pristine Cu₂O(111) surface, reaction Cu* + Hacnac(g) → Cu(acnac)* + H* (on O) (acnac = 4-iminopent-2-en-2-olate) at a top Cu atom (originally bonded to 1 O), cell area 1.24 nm²
functional: RPBE//r²SCAN+rVV10
remark: not checked against measurements; its electronic state is in doubt
reaction energy of ligand uptake: -0.10 eV

fluorinated ZnO(101̄0) in the wurtzite structure, 11.9×10¹⁴ F/cm², reaction Zn* + F* + HNMe2(g) → Zn(NMe2)* + HF(g) at a top Zn atom (originally bonded to 4 F and 1 O), cell area 1.34 nm²
functional: RPBE//r²SCAN+rVV10
remark: not checked against measurements; the surface is metastable, as it has a lower form
reaction energy of ligand uptake: 0.83 eV

β-ZrF₄ (1̄11) facet, reaction Zr(HCOO)* + F* + HCOOH(g) → Zr(HCOO)2* + HF(g) at a top Zr atom (originally bonded to 6 F), cell area 1.80 nm²
functional: ωB97M-V//r²SCAN+rVV10
remark: not checked against measurements
reaction energy of ligand uptake: 0.00 eV

fluorinated anatase TiO₂(101) surface bearing 10.3 F per nm², reaction Ti* + F* + CH4(g) → Ti(CH3)* + HF(g) at a top Ti atom (originally bonded to 4 O and 2 F), cell area 1.16 nm²
functional: ωB97M-V//r²SCAN+rVV10
remark: not checked against measurements; a state may be metastable
reaction energy of ligand uptake: 1.80 eV

(101̄4) CoCl₂, reaction Co* + NH3(g) → Co(NH3)* at a top Co atom (originally bonded to 5 Cl), cell area 1.49 nm²
functional: r²SCAN+rVV10
remark: not checked against measurements
reaction energy of ligand uptake: -1.15 eV

NiCl2(10-14), reaction Ni* + Cl* + C2H6(g) → Ni(C2H5)* + HCl(g) at a top Ni atom (originally bonded to 5 Cl), 1.44 nm² cell
functional: RPBE//r²SCAN+rVV10
remark: not checked against measurements; another spin state is close in energy; its electronic state is in doubt
reaction energy of ligand uptake: 2.47 eV

(100) HfF₄, reaction HfH3* + F* + H2(g) → HfH4* + HF(g) at a top Hf atom (originally bonded to 6 F), cell area 1.52 nm²
functional: r²SCAN+rVV10
remark: not checked against measurements
reaction energy of ligand uptake: 2.13 eV

(001) SnF₄, reaction Sn(hfac)3* + F* + Hhfac(g) → Sn(hfac)4* + HF(g) at a top Sn atom (originally bonded to 6 F), cell area 1.65 nm²
functional: HSE06-D3(BJ)//r²SCAN+rVV10
remark: not checked against measurements; a state may be metastable; crowded by its periodic images
reaction energy of ligand uptake: 1.36 eV

F-covered bixbyite Y₂O₃(111) with 3.1 F atoms per nm², reaction YCl2* + F* + HCl(g) → YCl3* + HF(g) at a top Y atom (originally bonded to 3 O and 3 F), cell area 1.94 nm²
functional: rev-vdW-DF2//r²SCAN+rVV10
remark: not checked against measurements; a state may be metastable
reaction energy of ligand uptake: 0.14 eV

MgF2(110), reaction MgCl* + F* + HCl(g) → MgCl2* + HF(g) at a top Mg atom (originally bonded to 5 F), 1.58 nm² cell
functional: ωB97M-V//r²SCAN+rVV10
remark: not checked against measurements; a state may be metastable
reaction energy of ligand uptake: 0.22 eV

NiF2(110), reaction Ni* + F* + Hacac(g) → Ni(acac)* + HF(g) at a top Ni atom (originally bonded to 5 F), 1.20 nm² cell
functional: HSE06-D3(BJ)//r²SCAN+rVV10
remark: not checked against measurements
reaction energy of ligand uptake: -0.63 eV

bare rutile SnO2(110), reaction Sn(acac)3* + Hacac(g) → Sn(acac)4* + H* (on O) at a top Sn atom (originally bonded to 5 O), 1.29 nm² cell
functional: rev-vdW-DF2//r²SCAN+rVV10
remark: not checked against measurements; a state may be metastable; crowded by its periodic images; sensitive to the slab's thickness
reaction energy of ligand uptake: -1.20 eV

ScF₃(100), fivefold site, reaction ScBr2* + F* + HBr(g) → ScBr3* + HF(g) at a top Sc atom (originally bonded to 5 F), cell area 1.62 nm²
functional: rev-vdW-DF2//r²SCAN+rVV10
remark: not checked against measurements; a state may be metastable
reaction energy of ligand uptake: 0.72 eV

LaF3(0001), reaction La* + CO(g) → La(CO)* at a top La atom (originally bonded to 9 F), 1.33 nm² cell
functional: RPBE//r²SCAN+rVV10
remark: not checked against measurements
reaction energy of ligand uptake: -0.02 eV

α-AlF₃(011̄2) with one extra AlF₃ formula unit, reaction Al* + F* + Zn(C2H5)2(g) → Al(C2H5)* + ZnF(C2H5)(g) at the added Al atom (originally bonded to 5 F), cell area 1.92 nm²
functional: ωB97M-V//r²SCAN+rVV10
remark: not checked against measurements
reaction energy of ligand uptake: 0.59 eV

F-terminated α-Al₂O₃(0001) (15.3 F/nm²), reaction Al* + F* + H2(g) → AlH* + HF(g) at a top Al atom (originally bonded to 3 O and 3 F), cell area 1.37 nm²
functional: HSE06-D3(BJ)//r²SCAN+rVV10
remark: not checked against measurements
reaction energy of ligand uptake: 1.92 eV

(011̄2) InF₃, reaction In* + F* + HI(g) → InI* + HF(g) at a top In atom (originally bonded to 6 F), cell area 1.17 nm²
functional: RPBE//r²SCAN+rVV10
remark: not checked against measurements
reaction energy of ligand uptake: -0.44 eV

HfO₂(1̄11) (monoclinic, chlorinated surface, 9.2 Cl/nm²), reaction Hf(hfac)* + Cl* + Hhfac(g) → Hf(hfac)2* + HCl(g) at a top Hf atom (originally bonded to 4 O and 3 Cl), cell area 1.31 nm²
functional: HSE06-D3(BJ)//r²SCAN+rVV10
remark: not checked against measurements; includes the strain of a crowded layer; may include a rearrangement of the surface
reaction energy of ligand uptake: -0.22 eV

amorphous-state GaF₃, reaction Ga(CH3)2* + F* + CH4(g) → Ga(CH3)3* + HF(g) at a top Ga atom (originally bonded to 5 F), cell area 1.39 nm²
functional: HSE06-D3(BJ)//r²SCAN+rVV10
remark: not checked against measurements; a state may be metastable; one site of one small amorphous model
reaction energy of ligand uptake: 1.45 eV

adsorbate-free In₂O₃(111) (bixbyite), reaction InCl3(py)* + pyridine(g) → InCl3(py)2* (py = pyridine) at a top In atom (originally bonded to 5 O), cell area 1.78 nm²
functional: r²SCAN+rVV10
remark: not checked against measurements; a state may be metastable
reaction energy of ligand uptake: -1.20 eV

α-cristobalite SiO₂(101) with 4.9 × 10¹⁴ F atoms per cm², reaction Si* + F* + Htfac(g) → Si(tfac)* + HF(g) (tfac = trifluoroacetylacetonate) at a top Si atom (originally bonded to 3 O and 1 F), cell area 1.63 nm²
functional: r²SCAN+rVV10
remark: not checked against measurements
reaction energy of ligand uptake: 0.64 eV

amorphous-state AlOF, reaction Al* + CO(g) → Al(CO)* at a top Al atom (originally bonded to 4 F and 2 O), on a reconstructed surface, cell area 1.39 nm²
functional: HSE06-D3(BJ)//r²SCAN+rVV10
remark: not checked against measurements; a state may be metastable; one site of one small amorphous model
reaction energy of ligand uptake: 0.04 eV

F-terminated m-ZrO₂(1̄11) (18.0 F nm⁻²), reaction Zr(acac)* + F* + Hacac(g) → Zr(acac)2* + HF(g) at a top Zr atom (originally bonded to already come out onto the surface, 6.4 Å from its site, and has 6 F), on a reconstructed surface, cell area 1.33 nm²
functional: ωB97M-V//r²SCAN+rVV10
remark: not checked against measurements; crowded by its periodic images; includes a rearrangement of the surface; the surface has many rebuilt forms, and lower ones may exist; the surface is metastable, as it has a lower form
reaction energy of ligand uptake: -0.84 eV

Ir(111) slab with an adatom, reaction IrCl2(CO)* + CO(g) → IrCl2(CO)2* at the added Ir atom (originally bonded to 3 Ir), cell area 1.59 nm²
functional: r²SCAN+rVV10
remark: not checked against measurements; a state may be metastable
reaction energy of ligand uptake: -1.87 eV

pristine NiO(100) surface, reaction Ni* + HCOOH(g) → Ni(HCOO)* + H* (on O) at a top Ni atom (originally bonded to 5 O), cell area 1.38 nm²
functional: HSE06-D3(BJ)//r²SCAN+rVV10
remark: not checked against measurements
reaction energy of ligand uptake: -1.36 eV

ZnF₂(110) surface with one added formula unit of ZnF₂, reaction Zn* + F* + Sn(acac)2(g) → Zn(acac)* + SnF(acac)(g) at the added Zn atom (originally bonded to 5 F), cell area 1.65 nm²
functional: RPBE//r²SCAN+rVV10
remark: not checked against measurements
reaction energy of ligand uptake: -0.89 eV

HfF4(100) with one added HfF4 unit, reaction Hf* + F* + HI(g) → HfI* + HF(g) at the added Hf atom (originally bonded to 6 F), 1.52 nm² cell
functional: r²SCAN+rVV10
remark: not checked against measurements
reaction energy of ligand uptake: 0.39 eV

delta-ZnCl₂ (100), reaction Zn(CH3)* + Cl* + CH4(g) → Zn(CH3)2* + HCl(g) at a top Zn atom (originally bonded to 4 Cl), cell area 1.82 nm²
functional: ωB97M-V//r²SCAN+rVV10
remark: not checked against measurements; a state may be metastable
reaction energy of ligand uptake: 2.19 eV

(010) surface of fluorinated β-Ga₂O₃, 11.6 F atoms/nm², reaction Ga* + F* + Si(CH3)3(OCH3)(g) → Ga(OCH3)* + SiF(CH3)3(g) at a top Ga atom (originally bonded to 3 F and 2 O), cell area 1.37 nm²
functional: ωB97M-V//r²SCAN+rVV10
remark: not checked against measurements; the surface is metastable, as it has a lower form
reaction energy of ligand uptake: -0.73 eV

MgCl2(10-14), reaction Mg(CF3COO)* + Cl* + CF3COOH(g) → Mg(CF3COO)2* + HCl(g) at a top Mg atom (originally bonded to 5 Cl), 1.56 nm² cell
functional: ωB97M-V//r²SCAN+rVV10
remark: not checked against measurements
reaction energy of ligand uptake: -0.15 eV

Cu(111) slab with an adatom, reaction CuCl2* + PMe3(g) → CuCl2(PMe3)* at the added Cu atom (originally bonded to 3 Cu), cell area 1.37 nm²
functional: RPBE//r²SCAN+rVV10
remark: not checked against measurements; a ligand lies nearer to the terrace than to the adatom; a state may be metastable
reaction energy of ligand uptake: -0.52 eV